Calculated properties

Mg$_{2}$SnSe$_{4}$ (magnesium tin selenide) [No. 227] (biaxially strained by +1.6% in the (001) plane, cell otherwise fixed) was studied in DFT-LDA, where its theoretical bandgap energy equals 0.00 eV.
Within SCAN+rVV10, Ag$_{4}$Ba$_{3}$CaF$_{4}$Se$_{2}$Te$_{2}$ [No. 107] (+2.4% (001) biaxial strain) is found to have a theoretical E$_{g}$ (direct) of 1.430 eV.
LaIr$_{2}$Ga$_{2}$ intermetallic [No. 129] was studied in DFT (PBEsol), where its E$_{f}$ equals -0.71 eV atom⁻¹.
BaCaBiBr (barium calcium bismuth bromide) [No. 166] was studied in DFT (PBEsol), where its elastic-constant Debye temperature T$_{D}$ equals 157.8 K.
AuCNO [No. 6] was studied in r2SCAN50, where its onset of the high-absorption region (α ≥ 10/μm) equals 3.923 eV, its R(589 nm) equals 16.29 %, its refractive index at a wavelength of 589 nm equals 2.354, its 589 nm extinction coefficient equals 0.000, its refractive index at a wavelength of 193 nm equals 2.560 and its 193 nm extinction coefficient equals 1.476.
Ti6N6TeS2 [P-31m] (on the lattice of Zr6N6TeS2) was studied in mBEEF, where its theoretical bandgap energy equals 0.00 eV.
GeN$_{2}$Ti$_{3}$ [No. 194] (biaxially strained by -2.25% in the (11-20) plane, cell otherwise fixed) was studied in MACE-MPA-0 (machine-learned potential), where its total energy per atom referenced to zero strain equals 19.81 meV/atom and its ⟨σ$_{∥}$⟩ (tension positive) equals -12.62 GPa.
A free-standing 2D crystal of WS$_{2}$ (tungsten sulfide) (biaxially strained in plane by -1%) was studied in r2SCAN meta-GGA (remark: without LO-TO splitting), where its highest-frequency Γ mode without LO–TO splitting equals 442 cm^-1.
Within r2SCAN meta-GGA, MgY$_{5}$Mn$_{3}$Ni$_{3}$ intermetallic [No. 44] (at the lattice parameters of MgSc$_{5}$Mn$_{3}$Ni$_{3}$) is found to have a net magnetic moment μ of 0.78 μ_B/atom.
Within DFT (PBEsol), RuNb$_{3}$CrN$_{5}$ (ruthenium niobium chromium nitride) [No. 44] is found to have an average volume per atom of 10.0 A^3/atom.
MnFeGe [Pmmn] was studied in SCAN+rVV10 (remark: doubtful: it includes the strain energy of another functional's geometry), where its E$_{f}$ equals -0.22 eV atom⁻¹.
A free-standing 2D crystal of ordered W$_{0.5}$Mo$_{0.5}$O$_{3}$ (biaxially strained in plane by +2%) was studied in DFT (PBEsol) (remark: doubtful: the cell isn't fully relaxed), where its total energy per atom referenced to zero strain equals 8.617 meV/atom and its average in-plane stress (tensile positive) equals 4.048 N/m.